Calculated properties

- Si3N4-on-silicon system with (001) substrate orientation, N atom (bonded to 4 Si at 1.83 to 1.95 Å; 5.4 Å from the defect's centre; 0.6 Å into the amorphous Si3N4 from the interface) at a Si vacancy with added 2 H (charge +1; spin moment 1 μB; 3.8 Å into the Si from the interface) in a stack: PBEsol ΔSCF on HSE06 geometries (remark: atoms' shifts narrowly missed their lab check; one small model of the interface) N 1s ΔBE, initial-state part (with defect minus without, same atom) 1.99 eV, final-state contribution to the N 1s core-level shift relative to the same atom without the defect -0.41 eV
- a-InZnO (In:Zn = 1:5), O atom (bonded to 1 In and 3 Zn; 3.26 Å from the defect) at an O vacancy (charge 0; the missing O was bonded to 1 In and 4 Zn; nearest metals Zn at 1.7 Å, Zn at 1.7 Å, In at 2.3 Å, Zn at 2.3 Å and Zn at 2.4 Å): r2SCAN (remark: not checked against measurements; a learned potential made the glass; it may ionize in a larger cell; with the core hole its sign may differ) initial-state O 1s core-level shift (CLS) from the mean O binding energy in the defect-free film 0.52 eV, O 1s binding energy shift without final-state effects, relative to the same atom in the absence of the defect -0.27 eV
- second transition state in the aqueous cleavage of the In-O bond of In(OH)2(H2O)-OIn(OH)2(H2O) (a cluster model of In2O3) by acetic acid, 3 further explicit waters, etchant at 1 mol/L, a path on which the metal first binds the new group; at this point: In-O forms and In-O breaks: B3LYP-D4/C-PCM In(central)–O(leaving) bond length 2.895 Å, imaginary frequency magnitude 90 cm-1, interatomic distance r(In-O) for the developing bond 2.322 Å, entering group–reaction centre–leaving group angle 142 deg
- amorphous In-Ga-Zn oxide (In:Ga:Zn = 3:1:2), In atom (bonded to 5 O; to 6 O without the defect; 2.63 Å from the defect) at an O vacancy (charge 0; the missing O was bonded to 1 In, 1 Ga and 2 Zn; nearest metals Ga at 1.7 Å, Zn at 1.8 Å, Zn at 1.9 Å, In at 2.6 Å and Ga at 3.3 Å): HSE06 on r2SCAN geometries (remark: such values missed their lab check, which had only other elements; a learned potential made the glass) ¹¹⁵In quadrupole coupling C_Q (eQV_zz/h) 226 MHz
- dissociation of [AlCl2(H2O)4]⁺ into [AlCl2(OH)(H2O)3] and H⁺ in aqueous solution: r2SCAN-D4/SMD//B3LYP-D4 with no outer waters and a literature proton hydration energy (remark: the same calculation in ωB97M-V/SMD missed its lab check; the method's mean absolute error on like measurements is 4.0 log units; a structure keeps a stray imaginary mode) pKa value at 25 °C 2.6
- gas-phase reaction Mo((CH3)3CN)2Cl2 → Mo((CH3)3CN)Cl2 + (CH3)3CN: a collision-limit estimate on PBE0-D3(BJ) with Lindemann falloff (remark: not checked against measurements; a species has a lower, rearranged form) log10 of an upper bound on the rate constant in s⁻¹ at 300 °C, in 100 Pa of N2 -16.4
- argutite (GeO2), vacant O site complexed with N substituting for O, charge +2, spin 1/2, about C2v symmetry, nucleus: N with 3 Ge at 1.86 to 2.11 Å, part of the defect and with the most spin: HSE06 nitrogen-14 hyperfine interaction tensor eigenvalue closest to zero -5.82 MHz, intermediate-magnitude principal value of the ¹⁴N hyperfine tensor -6.69 MHz, largest-magnitude principal value of the ¹⁴N hyperfine tensor 123 MHz, core polarisation term of the ¹⁴N isotropic HFCC -44.7 MHz
- molecular O2 interstitial defect in a-Ga2O3, site by a void, relaxed structure for q = 0: triplet O2, zero metal coordination on each O: HSE06 (remark: a learned potential made the glass; not checked against measurements, and a related check on crystals missed; one site in one model) (2-/0) charge transition level below the CBM 0.91 eV, (-/0) charge transition level below the CBM 1.08 eV, (2-/-) charge transition level below the CBM 0.75 eV
- ZnO, In substituting for Zn, q = +1, without phonon-carrier scattering, orientational average: r2SCAN + T-matrix and Boltzmann transport (remark: this method missed its lab check on dopants that give free carriers; the defect's scattering is probably a little low) defect density required to reduce the lattice thermal conductivity by 10% at 300 K 2.7e+19 cm⁻³, defect density required to reduce the lattice thermal conductivity by 50% at 300 K 4.9e+20 cm⁻³
- InGaZnO4 (P2/m), vacant Zn site complexed with Al substituting for Ga, Ga and Zn ordered in rows, charge -1, spin 1/2, about C1 symmetry, nucleus: Ga with 5 O at 1.87 to 2.15 Å, 1.9 Å from the atom with the most spin: PBEsol on HSE06 geometries (remark: this charge is never the stable one; the isotropic part lacks core polarization) isotropic hyperfine parameter a(⁶⁹Ga) -79.7 MHz, anisotropic part (A∥ − a_iso)/2 of the ⁶⁹Ga hyperfine interaction -1.15 MHz
- In-Ga-Zn oxide (amorphous, 1:4:1 metal atomic ratio), Ga atom (bonded to 5 O; 2.60 Å from the defect) at interstitial H (charge +1; as a hydroxyl; nearest metals Ga at 2.4 Å, Ga at 2.5 Å, Ga at 2.6 Å, Ga at 2.6 Å and In at 2.7 Å): HSE06 on r2SCAN geometries (remark: such values missed their lab check; a learned potential made the glass) C_Q (e²qQ/h) of ⁷¹Ga 7.7 MHz
- a-InGaO (In:Ga = 3:1), O atom (bonded to 2 In and 1 Ga; 1.62 Å from the defect) at interstitial H (charge -1; as a hydroxyl; nearest metals In at 2.4 Å, In at 2.5 Å, In at 2.6 Å, Ga at 2.9 Å and In at 2.9 Å): r2SCAN (remark: not checked against measurements; a learned potential made the glass; it may ionize in a larger cell; metals trap two of the electrons, and in HSE06 such forms are almost never as stable as charge +1; without the cell's charged background, about 0.2 eV higher per unit of positive charge; with the core hole its sign may differ) initial-state O 1s core-level shift (CLS) from the mean O binding energy in the defect-free film 0.16 eV, O 1s binding energy shift without final-state effects, relative to the same atom in the absence of the defect 0.21 eV